{"compound": "ScAlSe2Te", "space_group": "Imm2", "method": "r2SCAN", "energy of mixing from Sc2Se2Te and Al2Se2Te in the Immm structure [meV/atom]": 33.28}
{"compound": "ScAl3Se4Te2", "space_group": "C2", "method": "r2SCAN", "remark": "doubtful: the cell and its end members may not have kept one structure", "energy of mixing from Sc2Se2Te and Al2Se2Te in the Immm structure [meV/atom]": 17.71}